Task: estimate the r²SCAN result for Mo substituting for Hf in Hf2Ni9As (P4/mmm) (1 in 8).
Answer: lattice parameter a 3.652 Å, lattice parameter c 10.85 Å, average distance from the impurity site to the 12 nearest atoms 2.534 Å and relative change in mean atomic volume -0.573 %